First-principles data

diffusion of cadmium atoms along the Σ9 coincidence-site-lattice symmetric tilt boundary (221)[1-10] in fcc copper was studied in PBEsol (remark: the same calculation in r2SCAN missed its lab check; may depend on the cell's width), where its migration barrier of the Cd interstitial or interstitialcy (along [11-4]) equals 0.78 eV.